Simulation summary

* stannic oxide (P63mc), ultrathin sheet, 5 layers: rev-vdW-DF2 (remark: doubtful) ionization energy 8.50 eV [lab value: SnO2 (P42/mnm): ionisation energy = 8.6 eV]
* ordered GaSe0.5S0.5 (P-3m1), ultrathin sheet, 2 layers: HSE06@PBE ionization energy 6.07 eV
* (100) ordered Sn0.5Si0.5O2 surface (Pmn21), 5.9 Å film: r2SCAN meta-GGA ionization energy 7.81 eV
* Li3PS4 (I-42m), (100) surface, 5.5 Å film: PW91 ionization energy 5.45 eV
* (11-20) ordered In0.8Al0.2As0.4Sb0.6 surface (R3m), 9.0 Å film: HSEsol ionization energy 5.14 eV
* ordered W0.5Mo0.5O3 (Pm), ultrathin sheet, 2 layers: rev-vdW-DF2 (remark: doubtful) ionization energy 9.02 eV
* chalcopyrite AgInS2 (I-42d), (110) surface, 8.2 Å film: PBEsol+D3(BJ) ionization energy 5.88 eV
* (110) ordered Hf0.5Ti0.5O2 surface (I41md), 9.4 Å film: DFT (PBEsol) ionization energy 7.60 eV